{"compound": "a-SiO2 terminated by OH at an areal density of 4.1 nm⁻²", "system": "band of the antisymmetric C-H stretch of CH3 bonded to N (the 3rd highest in wavenumber of 3 such; 2 modes per cell) at the reacting site after the step O-H* + O-Hf(C5H5)(NMe2)2* → (O)2Hf(C5H5)(NMe2)* + HNMe2 (earlier: HfCp(NMe2)3 binds at O-H and loses NMe2 as HNMe2), computational cell 1.5 nm² in area", "method": "r2SCAN+rVV10", "remark": "such values missed their lab check in r2SCAN+rVV10; one small patch, and a learned potential made the glass; the product may have lower forms", "harmonic band position averaged over modes with intensities as weights [cm⁻¹]": 3013, "anharmonicity-corrected wavenumber (Morse model) [cm⁻¹]": 2883, "harmonic frequency with H replaced by D [cm⁻¹]": 2228}
{"compound": "hydroxylated m-ZrO2(-111) with 4.5 × 10¹⁴ bridging OH/cm²", "system": "reaction O-H* + HfCpCl3 → O-Hf(C5H5)Cl2* + HCl (HfCpCl3 = trichloro(cyclopentadienyl)hafnium), lateral cell area 1.33 nm², under 10 Pa of gas", "method": "transition-state theory on HSE06-D3(BJ)//r2SCAN+rVV10", "remark": "r2SCAN+rVV10 missed its lab check on sticking probabilities; a higher saddle may lie on the way; an unconfirmed saddle; an upper limit; includes a rearrangement of the surface; with estimated vibrations", "log10 of the net rate per site in s⁻¹ at 150 °C, for this reaction in the absence of competing ones": -7.3, "log10 of the net rate per site in s⁻¹ at 250 °C, for this reaction in the absence of competing ones": -3.6, "log10 of the net rate per site in s⁻¹ at 350 °C, for this reaction in the absence of competing ones": -1.0, "log10 of the net rate per site in s⁻¹ at 450 °C, for this reaction in the absence of competing ones": 0.8}
{"compound": "reaction Si(CH3)3(N(CH3)2)* → Si(CH3)2(N(CH3)2)* + CH3* on W(110)", "method": "RPBE//rev-vdW-DF2", "remark": "not checked against measurements", "energy of reaction with all species adsorbed separately [eV]": -1.27}
{"compound": "amorphous In-Zn oxide (In:Zn = 1:3)", "system": "O atom (bonded to 4 Zn; 3.14 Å from the defect) at interstitial H (charge -1; as H on metal; nearest metals Zn at 1.6 Å, Zn at 1.8 Å, In at 2.2 Å, Zn at 2.6 Å and Zn at 3.4 Å)", "method": "DFT (r2SCAN)", "remark": "such values missed their lab check; a learned potential made the glass; usually not the lowest form at this charge; includes a lasting rearrangement of the glass", "C_Q(¹⁷O) [MHz]": -2.30, "ηQ": 0.70}
{"compound": "Si2CN4", "space_group": "Aea2, No. 41", "system": "H_i center", "method": "hybrid DFT (HSE06)", "dNN(H–N) at q = +1 [Å]": 1.03, "dNN(H–C) at q = -1 [Å]": 1.11}
{"compound": "Al(CH3)3 on the Al/Ni-terminated (110) surface of NiAl at an initial CH3 coverage of 7.5 nm⁻²", "system": "slab area 0.94 × 10⁻¹⁴ cm² per cell", "method": "rev-vdW-DF2", "remark": "this method missed its lab check on clean surfaces; it binds differently on the clean surface", "shift in adsorption energy vs. the clean surface (positive if weaker) [eV]": 0.32}
{"compound": "reaction hfac* + O* → CF3C(O)CC(CF3)O* + OH* on Ru(0001)", "system": "hfac: hexafluoroacetylacetonate", "method": "harmonic transition-state theory on r2SCAN+rVV10//rev-vdW-DF2", "remark": "the same calculation in rev-vdW-DF2 missed its lab check on barriers; a much lower path may exist", "common logarithm of the rate constant of the forward reaction in s⁻¹ per site, at 200 °C and unit coverages": -7.5, "common logarithm of the rate constant of the forward reaction in s⁻¹ per site, at 300 °C and unit coverages": -3.7, "common logarithm of the rate constant of the forward reaction in s⁻¹ per site, at 400 °C and unit coverages": -1.1, "base-10 logarithm of the per-site reverse rate constant in s⁻¹ at 300 °C and unit coverages": 2.6}
{"compound": "molybdenum thermal ALD on Mo(110), precursor Mo(PF3)6, second reactant O3, third reactant H2", "system": "doses: 10 Pa for 2 s then 100 Pa for 10 s then 100 Pa for 10 s, with 5 s purges", "method": "a mean-field microkinetic model on r2SCAN+rVV10//rev-vdW-DF2 (worse than guessing on published processes)", "remark": "this model missed its lab check; saturation is unsure, as dense layers rebuild the surface; no growth of Mo, with solid MoO2 favoured; that may be false, as this functional puts deposition too far uphill", "net Mo gain per ALD cycle at a substrate temperature of 100 °C [atoms/nm²]": 0.00, "net Mo gain per ALD cycle at a substrate temperature of 200 °C [atoms/nm²]": 0.00, "net Mo gain per ALD cycle at a substrate temperature of 300 °C [atoms/nm²]": 0.00, "net Mo gain per ALD cycle at a substrate temperature of 400 °C [atoms/nm²]": 0.00}
{"compound": "formation of the CoF(NH2)⁺/F⁻ ion pair in electron collisions with free CoF2(NH2) molecules", "method": "ωB97M-V//ωB97X-D3(BJ)", "remark": "not checked against measurements; a ground state's spin is unsure", "0 K thermochemical limit for the reaction [eV]": 9.25}
{"compound": "aqueous-phase [MoO3(C2H3O2)]−", "system": "tetrahedral, singlet, ligand bound by 1 carboxyl O; ligand, in any protonation state: acetate", "method": "ωB97M-V/SMD//B3LYP-D4 with no outer waters", "Wiberg bond order of the Mo–O(carboxyl) bond": 0.54, "min. Wiberg BO for Mo–O(oxo)": 1.53, "highest Mo–oxo Wiberg bond order": 1.54}
{"compound": "InGaZnO4", "space_group": "P2/m, No. 10", "system": "(N_O + Zn_Ga) complex, Ga and Zn ordered in rows, charge +3, C1 symmetry, local vibrational mode: the 3rd highest of 3, mostly of atoms other than the defect's N", "method": "DFT (r2SCAN)", "remark": "its lab check passed, but had no case like this; may lie within the host's longitudinal optical band", "ω_harm [cm⁻¹]": 727, "harmonic LVM frequency (defect nitrogen as ¹⁵N instead of ¹⁴N) [cm⁻¹]": 725}
{"compound": "hydroxylated α-Al2O3(0001), with 15.3 bridging OH per nm²", "system": "C atom (in C13H17HfO; bonded to 3 H and O) of the adsorbed product of the step O-H* + Hf(MeCp)2Me(OMe) → O-Hf(MeCp)2(OMe)* + CH4, coverage 0.73 per nm²", "method": "r2SCAN on r2SCAN+rVV10 geometries", "remark": "the product may have lower forms", "ground-state Bader charge of C [e]": 0.56, "Q_Bader of C (final state, incl. core-hole charge) [e]": -0.53, "Bader electrons gained by the adsorbate upon core-hole creation (overestimates the charge transfer)": 0.11}